First-principles data

hexagonal InZrSc [P6₃/mmc, No. 194], tin incorporated on the indium sublattice (Sn(In)), 1 out of 12 by HSE (remark: doubtful: the cells may differ in a second way, such as a distortion that only some of them made, so their differences needn't come from the stated change) → density of states within about 0.4 eV of the Fermi energy 0.798 states/eV per atom